DFT results

trigonal Ta2SrO6 (P-31m, trigonal) by r2SCAN meta-GGA (remark: has imaginary modes; without LO-TO splitting) => ω_max(Γ) 767 1/cm